Simulation summary

Ba₂Lu₂Se₅(010) surface [Cmc2₁, No. 36], same facet, different termination by r²SCAN => surface formation energy 0.45 J m-2
AlBCuN₄P(103) surface [I4̄, No. 82] by r²SCAN => surface formation energy 1.85 J m-2
BiRu₄Sc₃(211) surface [Im3̄m, No. 229] by r2SCAN+rVV10 => surface formation energy 2.35 J m-2
CaLaAlTiO6 [Pc], (001) surface by r²SCAN => surface formation energy 1.48 J m-2
BaGeReRuSc₂Ti(001) surface [P4/nmm, No. 129] by r²SCAN => surface formation energy 0.23 J m-2
CuGeP14 [P-1], (010) surface by r²SCAN => surface formation energy 0.14 J m-2
CaGa₂Pd₂(102) surface [P4/nmm, No. 129] by r²SCAN => surface formation energy 1.10 J m-2
P₇Pd₉Rb₂Zr₃(101̄0) surface [P6̄, No. 174] by r2SCAN+rVV10 => surface formation energy 0.86 J m-2
In₆IrLi₅Pt₄(111) surface [F4̄3m, No. 216] by r2SCAN+rVV10 => surface formation energy 1.02 J m-2
ordered Mg₀.₅Zn₀.₅Se(210) surface [Pna2₁, No. 33] by r2SCAN+rVV10 => surface formation energy 0.54 J m-2
Au₁₅Cu₂In₂Nb(101) surface [C2/m, No. 12] by r²SCAN => surface formation energy 0.98 J m-2
Ga₅InPt₃(031) surface [Imm2, No. 44] by r²SCAN => surface formation energy 0.90 J m-2